GGA-PBEsol predicts that AlBN2 (P3m1) has an a-axis length of 2.842 Å, a c-axis lattice parameter of 9.355 Å, a crystallographic density D_x of 3.341 g/cc, a mean nearest-neighbour (NN) spacing of 1.658 Å, a shortest N nearest-neighbour distance of 1.518 Å and a distance from N to its farthest first-shell neighbor of 1.894 Å.
rev-vdW-DF2 predicts that Sc2Ge3Te6 (R3m) (+2% (0001) biaxial strain) has an a-axis length of 4.169 Å, a c-axis lattice parameter of 63.60 Å, a crystallographic density D_x of 5.585 g/cc, a mean nearest-neighbour (NN) spacing of 2.857 Å, a shortest Ge nearest-neighbour distance of 2.804 Å and a distance from Ge to its farthest first-shell neighbor of 2.824 Å.